KV5S8 (Cm) (at 300 K) was studied in r²SCAN, where its third-order anharmonic force in classically sampled thermal configurations as a percent of the harmonic force equals 17, its 4ph percentage of the scattering rate of heat-carrying modes equals 14 and its percentage contribution of tunneling to thermal conductivity equals 5.